Computed values

Calculations on hexagonal Sc1 Zr3 (#187) (using the YZr<sub>3</sub> cell parameters) with HISS+SOC yield a calculated band gap of 0.00 eV. Calculations on rhombohedral As2 Cs2 Cu3 K1 (#166) with GGA-PBEsol yield a calculated band gap of 1.37 eV. With SCAN, we obtain for orthorhombic Ag2 Ge1 S2 Te1 (#44) a calculated band gap of 0.26 eV. With HSE, we obtain for Ag6BiSb (Pmm2) a calculated band gap of 0.00 eV. Calculations on rhombohedral potassium niobium oxide (#160) (uniaxial [11-20] strain of +1.5%) with HSE yield a calculated band gap of 3.48 eV. With r²SCAN, we obtain for Ta2Mo3N5 (P-6m2) a calculated band gap of 0.00 eV. Calculations on Zr2TiSiO8 (Imm2) (on the lattice of Zr2TiGeO8) with PBEsol0 yield a calculated band gap of 4.62 eV. Calculations on trigonal C2 Nb3 P2 Zr1 (#156) with HSE yield a calculated band gap of 0.00 eV.